Calculated properties

Within r2SCAN with HSE06 band edges, a Pt/4H-SiC (0001̄) stack (remark: this method failed its lab check) is found to have a barrier height ΦBn of 0.85 eV and a barrier height ΦBp of 2.28 eV. Experimentally, Pt on SiC (4H) has a Schottky barrier for electrons of 1.31 eV (6e+15 carriers per cm³, n-type, I-V).

Within r2SCAN+rVV10 with HSE06 band edges, a D03 LaMg₃ (100) contact to tetragonal AlInP₂ (100) [zincblende (110)] (remark: this method failed a lab check: a barrier's change between two metals on one substrate) is found to have a barrier height ΦBn of 1.01 eV and a barrier height ΦBp of 1.18 eV.

Within r2SCAN with HSE06 band edges, Zr2Si on Si(001), with segregated N (remark: this method failed its lab check) is found to have a barrier height ΦBn of 0.39 eV and a barrier height ΦBp of 0.73 eV.

Within r2SCAN with HSE06 band edges, a HfPt₃/AlGaN₂ (0001) stack (remark: this method failed its lab check) is found to have a barrier height ΦBn of 1.58 eV and a barrier height ΦBp of 2.60 eV.

Within r2SCAN with HSE06 band edges, a WIr₃/AlN (0001) stack (remark: this method failed its lab check) is found to have a barrier height ΦBn of 3.32 eV and a barrier height ΦBp of 2.29 eV.

Within r2SCAN with HSE06 band edges, a Cu/GaN (0001) stack (remark: this method failed its lab check) is found to have a barrier height ΦBn of 1.36 eV and a barrier height ΦBp of 1.79 eV. As measured, Cu on GaN has a Schottky barrier for electrons of 1.35 eV (film, 5e+17 carriers per cm³, 298 K, sputtered Cu, corrected for ideality factor 1.2, I-V).

Within r2SCAN+rVV10 with HSE06 band edges, the Bi (011̄2)–1L-α-In₂Se₃ (tetrahedral In down) interface (remark: this method failed a lab check: a barrier's change between two contacts, against spectra) is found to have a barrier height ΦBn of 0.26 eV and a barrier height ΦBp of 1.277 eV.

the interface between a-Ca₀.₆Hf₀.₄O₁.₄ and 1L-MoTe₂ was studied in r2SCAN with hybrid band edges (remark: a learned potential made the glass; this method failed its lab check), where its electron injection barrier equals 2.956 eV and its hole injection barrier equals 1.628 eV.

Within r2SCAN with HSE06 band edges, a Sc₅Si₃/Si (111) stack, with W segregation (remark: this method failed its lab check) is found to have a barrier height ΦBn of 0.30 eV and a barrier height ΦBp of 0.82 eV.

Within r2SCAN with HSE06 band edges, TiCu on Si(111) (remark: this method failed its lab check) is found to have a barrier height ΦBn of 0.28 eV and a barrier height ΦBp of 0.84 eV.

Within r²SCAN, Pt in place of Ti at the interface of Ti5Si3(0001) on Si(111) (1.95×10¹⁴ per cm²) (remark: another sort of site lies lower; a lone dopant may differ; an idealized interface; this method failed its lab check) is found to have a barrier height for electrons (ΦB,n) of 0.46 eV and a hole barrier height of 0.32 eV.

a Co₃B/α-Ga₂O₃ (0001) stack was studied in r2SCAN with HSE06 band edges (remark: this method failed its lab check), where its barrier height ΦBn equals 0.50 eV and its barrier height ΦBp equals 4.12 eV.

a hexagonal Pr (0001) contact to zircon-type HfSiO₄ (101) was studied in r2SCAN+rVV10 with HSE06 band edges (remark: this method failed a lab check: a barrier's change between two metals on one substrate; 4f levels left out), where its barrier height ΦBn equals 2.51 eV and its barrier height ΦBp equals 4.78 eV.

Within r2SCAN with HSE06 band edges, a TiN/ZnTe (110) stack (remark: this method failed a lab check: a barrier's change between two contacts on one III–V crystal; this method failed a lab check: a barrier's change between two nitrides or other such compounds on Si or Ge) is found to have a barrier height ΦBn of 1.47 eV and a barrier height ΦBp of 0.48 eV.

Au3Zn on AlN(000-1) was studied in r2SCAN with HSE06 band edges (remark: this method failed its lab check), where its barrier height ΦBn equals 3.31 eV and its barrier height ΦBp equals 2.30 eV.

Within r2SCAN with HSE06 band edges, a Nb₃Sb/6H-SiC (0001̄) stack (remark: this method failed its lab check) is found to have a barrier height ΦBn of 1.14 eV and a barrier height ΦBp of 1.77 eV.

Within r2SCAN with HSE06 band edges, TaSi2 on Si(110) (remark: this method failed its lab check) is found to have a barrier height ΦBn of 0.49 eV and a barrier height ΦBp of 0.63 eV. Experimentally, TaSi2 on Si has a Schottky barrier for electrons of 0.59 eV (n-type Si) and a Schottky barrier for holes of 0.715 eV (p-type Si, C-V).

Within r2SCAN with HSE06 band edges, a Sr/Ge (110) stack is found to have a barrier height ΦBn of 0.70 eV and a barrier height ΦBp of -0.05 eV.

a TiCu₂Al/ZnTe (110) stack was studied in r2SCAN with HSE06 band edges (remark: this method failed its lab check), where its barrier height ΦBn equals 0.99 eV and its barrier height ΦBp equals 0.97 eV.

a hexagonal Ti (101̄1) contact to tetragonal CdSiAs₂ (110) was studied in r2SCAN+rVV10 with HSE06 band edges (remark: this method failed a lab check: a barrier's change between two metals on one substrate), where its barrier height ΦBn equals 0.82 eV and its barrier height ΦBp equals 0.64 eV.

a MoSi₂/Si (100) stack, with Ca segregation was studied in r2SCAN with HSE06 band edges (remark: this method failed its lab check), where its barrier height ΦBn equals 0.37 eV and its barrier height ΦBp equals 0.75 eV.

a ZrSi/Si (100) stack, with Au segregation was studied in r2SCAN with HSE06 band edges (remark: this method failed its lab check), where its barrier height ΦBn equals 0.58 eV and its barrier height ΦBp equals 0.53 eV.

amorphous SiZnO3 on 4H-SiC was studied in r2SCAN with hybrid band edges (remark: a learned potential made the glass; this method failed a lab check: barrier for electrons), where its electron injection barrier equals 0.456 eV.

Within HSE06, H in an interstitial site at the interface between NiSi₀.₅Ge₀.₅(010) and the Si₀.₅Ge₀.₅(001) substrate (1.62×10¹⁴ cm⁻²) (remark: another sort of site lies lower; a nearly equal site gives another shift; an idealized interface; the same calculation in r2SCAN failed its lab check) is found to have a barrier height for electrons (ΦB,n) of 0.77 eV and a hole barrier height of 0.15 eV.

Within r2SCAN+rVV10 with HSE06 band edges, a cubic MgAu (111) contact to cubic RuS₂ (100) (remark: this method failed a lab check: a barrier's change between two metals on one substrate) is found to have a barrier height ΦBn of 0.20 eV and a barrier height ΦBp of 1.55 eV.

Within r2SCAN with HSE06 band edges, a CrB/GaN (0001) stack (remark: this method failed its lab check) is found to have a barrier height ΦBn of 0.72 eV and a barrier height ΦBp of 2.43 eV.

an α-Ti₃AlC₂ (0001) contact to orthorhombic LaYO₃ (110) was studied in r2SCAN+rVV10 with HSE06 band edges (remark: this method failed a lab check: a barrier's change between two metals on one substrate), where its barrier height ΦBn equals 1.78 eV and its barrier height ΦBp equals 4.57 eV.

Within r2SCAN+rVV10 with HSE06 band edges, a monoclinic NbSb₂ (101̄) contact to chalcopyrite-type CuPN₂ (110) (remark: this method failed a lab check: a barrier's change between two metals on one substrate) is found to have a barrier height ΦBn of 2.13 eV and a barrier height ΦBp of 1.16 eV.

a MoIr/diamond (110) stack was studied in r2SCAN with HSE06 band edges (remark: this method failed its lab check), where its barrier height ΦBn equals 4.22 eV and its barrier height ΦBp equals 1.08 eV.

Within r2SCAN+rVV10 with HSE06 band edges, a hexagonal MnSb (101̄0) contact to cubic Li₂AgSb (110) (remark: this method failed a lab check: a barrier's change between two metals on one substrate) is found to have a barrier height ΦBn of 1.01 eV and a barrier height ΦBp of -0.35 eV.

a cubic Laves phase YPt₂ (100) contact to orthorhombic MoO₃ (100) was studied in r2SCAN+rVV10 with HSE06 band edges (remark: this method failed a lab check: a barrier's change between two metals on one substrate), where its barrier height ΦBn equals 0.16 eV and its barrier height ΦBp equals 3.05 eV.

a monoclinic HfTe₃ (001) contact to orthorhombic AlInN₂ (100) [wurtzite (11-20)] was studied in r2SCAN+rVV10 with HSE06 band edges (remark: this method failed a lab check: a barrier's change between two metals on one substrate), where its barrier height ΦBn equals 1.72 eV and its barrier height ΦBp equals 0.79 eV.